Computed values

With r2SCAN+rVV10, we obtain for the reaction HfCp(NMe2)3 → Hf(C5H5)(NMe2)2* + NMe2* (HfCp(NMe2)3 = (cyclopentadienyl)tris(dimethylamido)hafnium) at a full inhibitor layer of butylphosphonic acid (bound by BuPO3H2 → PC4H10O3* + ½ H2; 5.7 per nm²) on bare Ru(0001) surface (surface cell area 1.57 nm²) (remark: not checked against measurements; a surface atom is drawn up, over an unknown barrier; the reference layer relaxed to a lower form; the top may be a constrained point on the way into the layer) a TS energy relative to separated reactants of 6.04 eV and a transition-state energy difference between the inhibited and uninhibited surfaces (inhibited − uninhibited, each at its best site) of 8.53 eV. With rev-vdW-DF2//r2SCAN+rVV10, we obtain for the reaction [C6H4N3]H* + HfCl4 → [C6H4N3]HfCl3* + HCl at a full inhibitor layer of benzotriazole (bound by benzotriazole → C6H5N3*; 2.0 per nm²) on bare W(110) surface (surface cell area 1.48 nm²) (remark: not checked against measurements; an unconfirmed saddle) a TS energy relative to separated reactants of 0.26 eV and an activation barrier from the adsorbed state of 1.42 eV. Calculations on the reaction O-H* + SiH2(NEt2)2 → O-SiH2(NEt2)* + HNEt2 (SiH2(NEt2)2 = bis(diethylamino)silane) at a full inhibitor layer of (dimethylamino)trimethylsilane (bound by SiMe3(NMe2) + H* → SiC3H9* + C2H7N; 0.7 per nm²) on methylated amorphous SiO2 with 2.8 × 10¹⁴ Si-CH3/cm² and 1.4 × 10¹⁴ OH/cm² (SiOCH model) (surface cell area 1.45 nm²) with ωB97M-V//r2SCAN+rVV10 (remark: not checked against measurements; a higher saddle may lie on the way; an unconfirmed saddle; one patch of a glass that a learned potential made; the slab may have a lower form) yield a TS energy relative to separated reactants of 0.15 eV, an activation barrier from the adsorbed state of 1.02 eV and a transition-state energy difference between the inhibited and uninhibited surfaces (inhibited − uninhibited, each at its best site) of 0.80 eV. Calculations on the reaction [C5H7O2]* + MoOF4 → F* + [C5H7O2]MoOF3* at a full inhibitor layer of acetylacetone (enol) (bound by Hacac + OH* → C5H7O2* + H2O; 3.6 per nm²), less one molecule per cell, on amorphous Al2O3 with 7.2 OH per nm² (1.11 nm² cell) with optB88-vdW//r2SCAN+rVV10 (remark: not checked against measurements; one patch of a glass that a learned potential made; the slab has a lower form) yield a TS energy relative to separated reactants of 0.55 eV, an activation barrier from the adsorbed state of 1.78 eV and a final-state energy with products adsorbed, relative to reactants at infinite separation of -0.05 eV. With HSE06-D3(BJ)//r2SCAN+rVV10, we obtain for the reaction N-H* + MoO2Cl2 → N-MoO2Cl* + HCl at a full inhibitor layer of CF3C2H4SH (bound by CF3C2H4SH + NH2* → C3H4SF3* + NH3; 3.4 per nm²) on amorphous Si3N4 with surface densities of 4.3 NH2 and 4.3 NH per nm² (surface cell area 1.16 nm²) (remark: not checked against measurements; an unconfirmed saddle; its edge-sharing tetrahedra may be unusually reactive; one patch of a glass that a learned potential made; the slab has a lower form) a TS energy relative to separated reactants of 0.78 eV and an activation barrier from the adsorbed state of 1.30 eV. With rev-vdW-DF2//r2SCAN+rVV10, we obtain for the reaction O-[C4H12NSi]* + Hf(OtBu)4 → O-Hf(OtBu)3* + [C4H12NSi]OtBu (Hf(OtBu)4 = tetrakis(tert-butoxo)hafnium) at a full inhibitor layer of bis(dimethylamino)dimethylsilane (bound by SiMe2(NMe2)2 + H* → SiC4H12N* + C2H7N; 1.7 per nm²), less one molecule per cell, on amorphous HfO2 with 6.7×10¹⁴ OH/cm² (surface cell area 1.19 nm²) (remark: not checked against measurements; from a constrained structure, not a true saddle; one patch of a glass that a learned potential made) a TS energy relative to separated reactants of 0.25 eV. With rev-vdW-DF2//r2SCAN+rVV10, we obtain for the reaction Ru(tmm)(CO)3 → Ru(CO)3* + tmm* (Ru(tmm)(CO)3 = tricarbonyl(trimethylenemethane)ruthenium) at a full inhibitor layer of 1-octanethiol (bound by OctSH → C8H17S* + ½ H2; 6.1 per nm²) on bare Cu(111) surface (surface cell area 1.48 nm²) (remark: not checked against measurements; from a constrained structure, not a true saddle; the inhibitors move aside, over an unknown barrier) a TS energy relative to separated reactants of 8.65 eV, an activation barrier from the adsorbed state of 8.93 eV and a transition-state energy difference between the inhibited and uninhibited surfaces (inhibited − uninhibited, each at its best site) of 8.66 eV.